Calculated properties

crystal & symmetry & method & formation energy [eV/atom] \\
\hline
Li$_2$GaAlO$_4$ & C2/m & RPBE & -2.22 \\